First-principles data

With r²SCAN+rVV10, we obtain for non-crystalline Te0.36Si0.3Ge0.18Se0.16 (remark: a learned potential made the glass; this method failed its lab check; its conductivities tend to be low) an Allen–Feldman thermal conductivity κAF at T = 600 K of 0.146 W/(m·K).
Calculations on amorphous Sn75In16Zn9 oxide with r²SCAN+rVV10 (remark: a learned potential made the glass; this method failed its lab check; its conductivities tend to be low) yield an Allen–Feldman thermal conductivity κAF at T = 100 K of 0.440 W/(m·K), an Allen–Feldman thermal conductivity κAF at T = 150 K of 0.590 W/(m·K), an Allen–Feldman thermal conductivity κAF at T = 200 K of 0.694 W/(m·K), an Allen–Feldman thermal conductivity κAF at T = 250 K of 0.767 W/(m·K), an Allen–Feldman thermal conductivity κAF at T = 400 K of 0.881 W/(m·K) and an Allen–Feldman thermal conductivity κAF at T = 500 K of 0.916 W/(m·K).
With r²SCAN+rVV10, we obtain for non-crystalline hafnium aluminum oxynitride (Al/(Hf+Al) = 0.07, N/(N+O) = 0.31) (remark: a learned potential made the glass; this method failed its lab check; its conductivities tend to be low) an Allen–Feldman thermal conductivity κAF at T = 600 K of 0.992 W/(m·K).
With r²SCAN+rVV10, we obtain for non-crystalline silicon magnesium oxynitride (Mg/(Si+Mg) = 0.36, N/(N+O) = 0.29) (remark: a learned potential made the glass; this method failed its lab check; its conductivities tend to be low) an Allen–Feldman thermal conductivity κAF at T = 100 K of 0.494 W/(m·K), an Allen–Feldman thermal conductivity κAF at T = 150 K of 0.741 W/(m·K), an Allen–Feldman thermal conductivity κAF at T = 200 K of 0.916 W/(m·K), an Allen–Feldman thermal conductivity κAF at T = 250 K of 1.04 W/(m·K), an Allen–Feldman thermal conductivity κAF at T = 400 K of 1.25 W/(m·K) and an Allen–Feldman thermal conductivity κAF at T = 500 K of 1.33 W/(m·K).
Calculations on amorphous Al42Y32Hf26 oxynitride with 35% N with r²SCAN+rVV10 (remark: a learned potential made the glass; this method failed its lab check; its conductivities tend to be low) yield an Allen–Feldman thermal conductivity κAF at T = 100 K of 0.367 W/(m·K), an Allen–Feldman thermal conductivity κAF at T = 150 K of 0.517 W/(m·K), an Allen–Feldman thermal conductivity κAF at T = 200 K of 0.632 W/(m·K), an Allen–Feldman thermal conductivity κAF at T = 250 K of 0.718 W/(m·K), an Allen–Feldman thermal conductivity κAF at T = 400 K of 0.861 W/(m·K) and an Allen–Feldman thermal conductivity κAF at T = 500 K of 0.907 W/(m·K).
With r²SCAN+rVV10, we obtain for non-crystalline Hf0.54Sr0.46O1.54 (remark: a learned potential made the glass; this method failed its lab check; its conductivities tend to be low) an Allen–Feldman thermal conductivity κAF at T = 100 K of 0.377 W/(m·K), an Allen–Feldman thermal conductivity κAF at T = 150 K of 0.489 W/(m·K), an Allen–Feldman thermal conductivity κAF at T = 200 K of 0.567 W/(m·K), an Allen–Feldman thermal conductivity κAF at T = 250 K of 0.621 W/(m·K), an Allen–Feldman thermal conductivity κAF at T = 400 K of 0.704 W/(m·K) and an Allen–Feldman thermal conductivity κAF at T = 500 K of 0.729 W/(m·K).
With r²SCAN+rVV10, we obtain for non-crystalline BiTaZrOx (Bi:Ta:Zr = 39:37:24) (remark: a learned potential made the glass; this method failed its lab check; its conductivities tend to be low) an Allen–Feldman thermal conductivity κAF at T = 600 K of 0.773 W/(m·K).
With r²SCAN+rVV10, we obtain for amorphous As40Ge11Te49 (remark: a learned potential made the glass; this method failed its lab check; its conductivities tend to be low) an Allen–Feldman thermal conductivity κAF at T = 100 K of 0.123 W/(m·K), an Allen–Feldman thermal conductivity κAF at T = 150 K of 0.128 W/(m·K), an Allen–Feldman thermal conductivity κAF at T = 200 K of 0.130 W/(m·K), an Allen–Feldman thermal conductivity κAF at T = 250 K of 0.131 W/(m·K), an Allen–Feldman thermal conductivity κAF at T = 400 K of 0.132 W/(m·K) and an Allen–Feldman thermal conductivity κAF at T = 500 K of 0.133 W/(m·K).
Calculations on amorphous Hf31Si25Al22Y22 oxide with r²SCAN+rVV10 (remark: a learned potential made the glass; this method failed its lab check; its conductivities tend to be low) yield an Allen–Feldman thermal conductivity κAF at T = 600 K of 0.930 W/(m·K).
With r²SCAN+rVV10, we obtain for non-crystalline Zn0.66Al0.34O1.17 (remark: a learned potential made the glass; this method failed its lab check; its conductivities tend to be low) an Allen–Feldman thermal conductivity κAF at T = 100 K of 0.436 W/(m·K), an Allen–Feldman thermal conductivity κAF at T = 150 K of 0.574 W/(m·K), an Allen–Feldman thermal conductivity κAF at T = 200 K of 0.668 W/(m·K), an Allen–Feldman thermal conductivity κAF at T = 250 K of 0.734 W/(m·K), an Allen–Feldman thermal conductivity κAF at T = 400 K of 0.841 W/(m·K) and an Allen–Feldman thermal conductivity κAF at T = 500 K of 0.875 W/(m·K).
With r²SCAN+rVV10, we obtain for non-crystalline Te0.5S0.35P0.1As0.05 (remark: a learned potential made the glass; this method failed its lab check; its conductivities tend to be low) an Allen–Feldman thermal conductivity κAF at T = 600 K of 0.137 W/(m·K).
Calculations on amorphous La55Al40Ta5 oxide with r²SCAN+rVV10 (remark: a learned potential made the glass; this method failed its lab check; its conductivities tend to be low) yield an Allen–Feldman thermal conductivity κAF at T = 600 K of 0.871 W/(m·K).